Computed values

* amorphous In-Ga oxide (In:Ga = 1:1), O atom (bonded to 1 In and 2 Ga; to 2 In and 2 Ga without the defect; 3.60 Å from the defect) at interstitial H (charge -1; as a hydroxyl; nearest metals Ga at 2.4 Å, In at 2.6 Å, In at 2.7 Å, Ga at 2.8 Å and Ga at 2.9 Å): r²SCAN (remark: such values missed their lab check; a learned potential made the glass; the structure isn't a minimum in HSE06; metals trap two of the electrons, and in HSE06 such forms are almost never as stable as charge +1; includes a lasting rearrangement of the glass) ¹⁷O quadrupole coupling constant (C_Q) 4.95 MHz, asymmetry ηQ of the quadrupole coupling tensor 0.52
* amorphous In-Ga oxide (In:Ga = 1:2), O atom (bonded to 1 In and 2 Ga; 3.09 Å from the defect) at an O vacancy (charge 0; the missing O was bonded to 2 In and 2 Ga; nearest metals Ga at 1.5 Å, In at 1.9 Å, In at 2.3 Å, Ga at 2.5 Å and Ga at 3.4 Å): r²SCAN (remark: such values missed their lab check; a learned potential made the glass) ¹⁷O quadrupole coupling constant (C_Q) 4.59 MHz, asymmetry ηQ of the quadrupole coupling tensor 0.31
* ZnO, hydrogen interstitial adjacent to substitutional lithium on the zinc site (H_i–Li_Zn), in its lowest form at each charge: r²SCAN (remark: not checked against measurements) P_min (q = 0), lowest principal value of the elastic dipole tensor Pij (P > 0 for expansion) 1.6 eV, P2 (q = 0), elastic dipole tensor eigenvalue with P1 ≤ P2 ≤ P3 (positive for expansion) 1.6 eV, highest principal component of the elastic dipole tensor, P_max (charge state 0, positive for expansion of the host) 2.1 eV
* hexafluoroacetylacetone (enol) adsorbed on bare Si(100), with buckled dimers (p(2×2)), coverage 0.85 per nm², intact: r2SCAN+rVV10 minimum C-Si distance between adsorbate C and surface Si 1.95 Å, minimum O-Si distance between adsorbate O and surface Si 1.70 Å, largest C-C bond length change upon adsorption 0.137 Å, largest C-O bond length change upon adsorption 0.129 Å, largest O-H bond length change upon adsorption -0.045 Å
* ZrCl4/a-InGaZnO4, clean amorphous surface, coverage 0.86 per nm², intact: RPBE-D3//r2SCAN+rVV10 (remark: not checked against measurements; one small patch, and a learned potential made the glass) adsorption energy, defined as E(adsorbate/surface) − E(surface) − E(free adsorbate) -2.79 eV
* polar orthorhombic (Pca21) ZrO2 with Y on 9.38% of the cation sites and V on 9.38% of the cation sites, stress-free, one quasi-random Zr26Y3V3O64 cell, single domain, axis 1 the long one and 3 along the polarization as counted from fluorite: r²SCAN (remark: not checked against measurements; the polar phase is strongly distorted) elastic tensor component C11 233 GPa, elastic tensor component C22 333 GPa, elastic tensor component C33 354 GPa, elastic tensor component C23 129 GPa, elastic tensor component C13 77 GPa, elastic tensor component C12 91 GPa
* TiO2 in its rutile form, (100) film strained 50% of the way to the lattice of MoO2, space group Pnnm: r2SCAN+rVV10 (remark: not checked against measurements) average distance from Ti to its bonded neighbors 1.946 Å, shortest Ti bond length 1.926 Å, Ti effective coordination number 5.9, largest deviation of Ti from its ideal lattice site 0.00 Å, largest deviation of O from its ideal lattice site 0.05 Å
* Ti5Al2C3 (R-3m), r2SCAN structure: GGA-PBEsol ⟨vF⟩ 4.36 ×10⁵ m/s
* CHNH* dissociation to HCN* + H* on the RhAl(110) surface exposing both Al and Rh: harmonic transition-state theory on rev-vdW-DF2 (remark: this method missed its lab check on barriers; further bonds break past the saddle) log₁₀ of the forward rate constant kf (s⁻¹) at 200 °C 0.2, log₁₀ of the forward rate constant kf (s⁻¹) at 300 °C 2.7, log₁₀ of the forward rate constant kf (s⁻¹) at 400 °C 4.5, log10 of the reverse reaction rate per site in s⁻¹ at unit coverages and 300 °C 1.9
* α-quartz SiO2(10-10) with 7.6 vicinal silanols per nm², surface O atom (bonded to H and Si; accepting an H bond from O, donating an H bond to O; 0.3 Å below the surface's top heavy atom; one of 5 alike): r2SCAN on r2SCAN+rVV10 geometries ground-state Bader charge of O -1.48 e, net Bader charge of the core-ionized oxygen atom, core-hole charge included -0.88 e
* a-HfO2 (6.7 OH/nm²), Cl atom (bonded to Si; accepting an H bond from O; one of 3 alike) of intact adsorbed SiCl4, coverage 0.84 per nm²: r2SCAN ΔSCF on r2SCAN+rVV10 geometries (remark: its lab check passed, but had no case like this; one small patch, and a learned potential made the glass; at best metastable, as a reacted form is lower) Cl 2p3/2 XPS peak position on a binding-energy scale zeroed at the adsorbate-free surface's vacuum level and calibrated with one measured line 202.93 eV
* monoclinic Hf0.5Zr0.5O2, space group P21/c, doped with lead (6.25% of cation sites) and containing 3.12% compensating oxygen vacancies, stress-free, one quasi-random Hf15Zr15Pb2O62 cell: GGA-PBEsol (remark: not checked against measurements) ΔE relative to the polar Pca2_1 phase -30.2 meV per formula unit